First-principles data

- BaPdZn in P6₃/mmc: DFT-r2SCAN EFG V_zz (Ba) -7.18 ×10²¹ V/m², EFG asymmetry parameter η at the Ba site 0.00, magnitude of the Ba quadrupole coupling constant 41.0 MHz, frequency of the uppermost Ba NQR line 20.5 MHz, EFG V_zz (Pd) 6.29 ×10²¹ V/m², EFG asymmetry parameter η at the Pd site 0.00